r2SCAN+rVV10 run on NF2 adsorbed on α-cristobalite SiO2(101) with 4.9 × 10¹⁴ single silanols per cm², adsorbed without dissociation, 0.61/nm² (remark: this method missed its lab check; at best metastable, as a reacted form is lower in r2SCAN+rVV10) finished: binding energy to the surface (negative if bound) = -0.20 eV